| compound | space group | case | functional | result |
|---|---|---|---|---|
| Na2H2OS | Pm | - | DFT (PBEsol) | volume 14 Å3/atom |
| RhCo6Ni5 | P3m1 | - | DFT (PBE) | volume 11 Å3/atom |
| Li$_{2}$F | P$\bar{3}$m1 | with the lattice vectors of Ag$_{2}$F | DFT (PBE) | average nearest-neighbour interatomic distance 2.156 Å; ⟨d⟩ from the Li site to its 3 NNs 2.156 Å |
| ZnNi$_{2}$O$_{4}$ | I4$_{1}$/a | - | DFT (PBEsol) | magnetic moment per atom 0.3 μ_B/atom |